* gaseous TiCp2Cl2⁺, doublet, cation of: dichlorobis(cyclopentadienyl)titanium: ωB97X-D3(BJ) ∠(Cp_cent–Ti–Cp_cent) 125 degrees